Calculated properties

Compound, System, Functional, Remark, Bader charge of the attacked Na [e], Bader charge of the leaving O [e], Bader charge of the molecule's N [e], Bader charge of the transferred H [e]
Na2Si2O5 glass, "reaction Na-O + NH3 → Na-NH2 + H-O of one molecule with one Na-O bond, at one 2.24 Å bond picked as typical, with the attacked Na bonded to 5 O, and the leaving O to 1 Si and 3 Na at angles of 86°, 116° and 120° to the bond, with the molecule beside it, before it reacts", r2SCAN+rVV10, a learned potential made the glass; other bonds change too, 0.87, -1.60, -1.36, 0.45